Q: What does r²SCAN give for the O-Sn pair (OC–SnC) in C (carbon) in #227 (charge -2, C1 but nearly Cs symmetry, further mode above the host's phonon bands: the only one, largest on a C with 4 C as neighbours)?
A: The harmonic wavenumber ν̃ is 1407 cm-1.

Q: What does PBEsol at r2SCAN's lattice give for the C-Si pair (CAs–SiGa) in cubic gallium arsenide (charge 0, C3v symmetry, local vibrational mode: the 2nd highest of 4, 2-fold degenerate)?
A: The harmonic mode frequency ω (64-site supercell, Brillouin zone sampled at one point) is 524 cm-1.

Q: What does PBEsol at r2SCAN's lattice give for the B-C pair (BSi–CSi) in 4H-silicon carbide (4H polytype, charge 0, C1 symmetry, local vibrational mode: the highest of 5 found about its light atoms, mostly of atoms other than the defect's C and B, in a phonon gap) (remark: its lab check passed, but had no case like this; further local modes may be missing)?
A: The harmonic wavenumber ν̃ is 718 cm-1.

Q: What does r2SCAN+rVV10 give for the band of the N-C stretch of CH2 bonded to C and N (mixed with the C-C stretch of CH3 bonded to C; rock of CH3 bonded to C; 2 modes per cell) at the reacting site after the step O-H* + Hf(NEtMe)4 → O-Hf(NEtMe)3* + HNEtMe on Ge(100)-(2×1), with one OH and one H on each dimer, and every OH on the same side of the row (1.3 nm² cell) (remark: the product may have lower forms)?
A: The intensity-weighted average harmonic wavenumber is 891 cm-1 and the harmonic band position after H → D exchange is 729 cm-1.

Q: What does rev-vdW-DF2 give for the band of the antisymmetric Si-C stretch of CH3 bonded to Si (mixed with the rock of CH3 bonded to Si; the higher in wavenumber of 2 such; 2 modes per cell) at the reacting site after the step SiMe3(NMe2) → SiMe3* + NMe2* on pristine GaN(10-10) (cell area 1.0 nm²) (remark: the product may have lower forms)?
A: The intensity-weighted average harmonic wavenumber is 667 cm-1.

Q: What does r2SCAN+rVV10 give for the band of the skeletal bend at N bonded to two C and Si (mixed with the skeletal bend at Si bonded to two C, N and O; one mode per cell) at the reacting site after the step O-H* + SiMe3(NEt2) → O-SiMe2(NEt2)* + CH4 on a-SiO2 surface at a coverage of 4.1 OH/nm² (cell area 1.5 nm²) (remark: such values missed their lab check in r2SCAN+rVV10; one small patch, and a learned potential made the glass; the product may have lower forms)?
A: The band position (harmonic approximation) is 530 cm-1 and the harmonic band position after H → D exchange is 477 cm-1.

Task: estimate the HSE06 at r2SCAN's lattice result for the Cu-Si pair (CuZn–SiZn) in zincite (zinc oxide) (charge +2, C1 symmetry, local vibrational mode: the highest of 4, mainly a stretch of O-Si) (remark: its lab check passed, but had no case like this).
Answer: harmonic wavenumber ν̃ 890 cm-1

Q: What does r2SCAN+rVV10 give for the band of the C-C stretch of CH bonded to two C and Mo (mixed with the C-C stretch of CH bonded to two C and two Mo; bend of CH bonded to two C and two Mo; one mode per cell) at the reacting site after the step RuCp2 → Ru(C5H5)* + C5H5* on clean Mo(110) (cell area 1.1 nm²) (remark: such values missed their lab check in r2SCAN+rVV10; the product may have lower forms)?
A: The band position (harmonic approximation) is 996 cm-1 and the harmonic band position after H → D exchange is 930 cm-1.

Task: estimate the rev-vdW-DF2 result for the band of the scissor of NH2 bonded to Hf (2 modes per cell) at the reacting site after the step N-Hf(NH2)(NEtMe)2* + NH3 → N-Hf(NH2)2(NEtMe)* + HNEtMe (earlier: Hf(NEtMe)4 binds at N-H and loses NEtMe as HNEtMe, then NH3 replaces the grafted group's NEtMe with NH2, releasing HNEtMe) on β-Si3N4(0001) with 6.0 NH2/nm² and 6.0 NH/nm² (cell area 1.5 nm²) (remark: such values missed their lab check in r2SCAN+rVV10; the product may have lower forms).
Answer: intensity-weighted average harmonic wavenumber 1493 cm-1

Task: estimate the GGA-PBEsol result for the band of the symmetric B-H stretch of BH2 bonded to Si and Sn (one mode per cell) at the reacting site after the step BH3(g) → BH2* + H* (at the two atoms of one dimer (bare Si and bare Sn)) on clean Si(001)-2×1 (2.4 nm² cell) (remark: the product may have lower forms).
Answer: band position (harmonic approximation) 2437 cm-1

Q: What does r²SCAN give for the Si-Zn pair (SiGa–ZnGa) in monoclinic gallium oxide (charge 0, at a 4-fold site of Ga, C1 symmetry, local vibrational mode: the highest of 4, mainly a stretch of O-Si) (remark: its lab check passed, but had no case like this)?
A: The harmonic wavenumber ν̃ is 936 cm-1, the wavenumber ν̃ in the harmonic approximation (Si-30 replacing Si-28 on the defect's Si site) is 924 cm-1 and the harmonic wavenumber after ¹⁶O → ¹⁸O isotopic substitution of one oxygen atom 1.62 Å from the defect's silicon is 908 cm-1.

Task: estimate the PBEsol at r2SCAN's lattice result for a N dopant on an O site (NO) in bixbyite indium oxide in #206 (charge +3, C1 symmetry, local vibrational mode: the only one, mainly a stretch of O-N) (remark: its lab check passed, but had no case like this).
Answer: harmonic wavenumber ν̃ 1342 cm-1

Q: What does GGA-PBEsol give for the band of the bend of SH bonded to three Zn (the higher in wavenumber of 2 such; one mode per cell) at the reacting site after the step S-H* + HfCl4 → S-HfCl3* + HCl on zinc-blende ZnS(110), with one H2S for each top Zn, a third of them split into SH and H (1.2 nm² cell) (remark: the product may have lower forms)?
A: The band position (harmonic approximation) is 670 cm-1.

Q: What does r2SCAN+rVV10 give for the band of the bend of CH bonded to two C and Ir (the 6th highest in wavenumber of 6 such; 3 modes per cell) at the reacting site after the step RuCp2 → Ru(C5H5)* + C5H5* on Ir(111) covered by a quarter monolayer of fcc-hollow O in a (2×2) structure (cell area 1.0 nm²) (remark: such values missed their lab check in r2SCAN+rVV10; the product may have lower forms)?
A: The intensity-weighted average harmonic wavenumber is 863 cm-1 and the harmonic band position after H → D exchange is 633 cm-1.

Q: What does RPBE give for Cl on S's site next to interstitial H in 2H-WS2 in P63/mmc (2H polytype, at the measured lattice, charge -1, Cs symmetry, local vibrational mode: the highest of 5, mainly a stretch of W-H)?
A: The harmonic wavenumber ν̃ is 1370 cm-1.

Task: estimate the r2SCAN+rVV10 result for the band of the O-H stretch of OH bonded to Ga (one mode per cell) at the reacting site after the step O-H* + O-AlCl2* → (O)2AlCl* + HCl (earlier: AlCl3 monomer binds at O-H and loses Cl as HCl) on a-InGaZnO4 surface at a coverage of 6.9 OH/nm² (cell area 1.2 nm²) (remark: such values missed their lab check in r2SCAN+rVV10; one small patch, and a learned potential made the glass; other bonds also changed, which the equation doesn't show; the product may have lower forms).
Answer: band position (harmonic approximation) 3824 cm-1, anharmonic wavenumber estimated from a Morse potential 3638 cm-1 and harmonic band position after H → D exchange 2784 cm-1

Q: What does r2SCAN+rVV10 give for the band of the skeletal bend at C bonded to O and W (mixed with the skeletal bend at W bonded to four C and four Ru; the lower in wavenumber of 2 such; 2 modes per cell) at the reacting site after the step W(CO)5* → W(CO)4* + CO* (earlier: W(CO)6 dissociates at its bond to CO) on clean Ru(0001) (cell area 1.0 nm²) (remark: such values missed their lab check in r2SCAN+rVV10; the product may have lower forms)?
A: The intensity-weighted average harmonic wavenumber is 380 cm-1.

Task: estimate the GGA-PBEsol result for the band of the Mo-O stretch of O bonded to Mo and two Ti (one mode per cell) at the reacting site after the step MoO2Cl2 → MoO2Cl* + Cl* on bare anatase TiO2(101) surface (cell area 1.2 nm²) (remark: such values missed their lab check in r2SCAN+rVV10; the product may have lower forms).
Answer: band position (harmonic approximation) 763 cm-1

Task: estimate the HSE06 at r2SCAN's lattice result for the Ti-N pair (Ti_Hf–N_i) in m-hafnium oxide (charge +2, C1 symmetry, local vibrational mode: the highest of 2) (remark: its lab check passed, but had no case like this).
Answer: harmonic wavenumber ν̃ 1174 cm-1

Task: estimate the GGA-PBEsol result for the band of the antisymmetric deformation of CH3 bonded to two Rh (the higher in wavenumber of 2 such; one mode per cell) at the reacting site after the step OMe* → O* + CH3* (earlier: OMe is adsorbed alone) on clean Rh(111) (cell area 1.0 nm²) (remark: such values missed their lab check in r2SCAN+rVV10; the product may have lower forms).
Answer: band position (harmonic approximation) 1385 cm-1

Q: What does HSE06 at r2SCAN's lattice give for the Zr-H pair (Zr_Al–H_i) in wurtzite aluminum nitride (charge 0, Cs symmetry, local vibrational mode: the highest of 3, mainly a stretch of Zr-H)?
A: The harmonic wavenumber ν̃ is 1857 cm-1.

Q: What does r²SCAN give for the Be-vacancy pair (BeAl–VAs) in zincblende aluminum arsenide in #216 (charge +2, C3v symmetry, local vibrational mode: the highest of 2 found about its light atoms, 2-fold degenerate)?
A: The harmonic wavenumber ν̃ is 557 cm-1 and the harmonic mode frequency ω (64-site supercell, Brillouin zone sampled at one point) is 561 cm-1.

Q: What does HSE06 at r2SCAN's lattice give for Hf on La's site next to interstitial H in hexagonal La2O3 in P-3m1 (charge +2, C1 symmetry, local vibrational mode: the 2nd highest of 3 found about its light atoms, a bend or wag of H across its bond to O)?
A: The harmonic wavenumber ν̃ is 1121 cm-1.

Q: What does r2SCAN+rVV10 give for the band of the bend of CH bonded to two C and Ru (mixed with the bend of CH bonded to two C; the 2nd highest in wavenumber of 6 such; one mode per cell) at the reacting site after the step RuCp2 → Ru(C5H5)* + C5H5* on clean Al(111) (cell area 1.1 nm²) (remark: such values missed their lab check in r2SCAN+rVV10; the product may have lower forms)?
A: The band position (harmonic approximation) is 1276 cm-1 and the harmonic band position after H → D exchange is 1000 cm-1.